{"compound": "CH₃C(CH)C(CH₃)CHO adsorbate on Ru(101̄5)", "method": "rev-vdW-DF2", "nearest surface Ru distance from adsorbate C [Å]": 2.04, "nearest surface Ru distance from adsorbate H [Å]": 2.00, "nearest surface Ru distance from adsorbate O [Å]": 2.10, "d(C–H) in the adsorbate [Å]": 1.16, "longest C-C bond length in the adsorbate [Å]": 1.51, "d(C–O) in the adsorbate [Å]": 1.37}